[DFT (r2SCAN)] Sc7Ta2N7 (R3m, no. 160), isolated O solute atom: ΔH_sol(O on N site) = -7.22 eV, N-site substitutional solution enthalpy of O at solute saturation = -0.21 eV, volume change per O atom substituting for N = -1.3 Å^3